Calculated properties

Within PBEsol on HSE06 geometries, a fluorine–silicon defect pair (F$_{\mathrm{O}}$–Si$_{\mathrm{Hf}}$) in polar orthorhombic HfO$_2$ in Pca2$_1$, No. 29 (charge 0, spin 1/2, on the O site with 3 Hf at a mean 2.10 Å, about C1 symmetry, nucleus: Hf with 7 O at 2.02 to 2.26 Å, 3.39 Å from the atom with the most spin) (remark: this charge is never the stable one; the electron may be partly the host's own) is found to have a Voronoi spin population of the atom of 0.011 electrons.